Within r2SCAN meta-GGA, triclinic Y2Mn3N4 (space group P-1) is found to have a ρ of 5.66 g/cm3, a decomposition energy (negative if stable) of 73 meV per atom and a cohesive energy E_c of 5.24 eV atom⁻¹.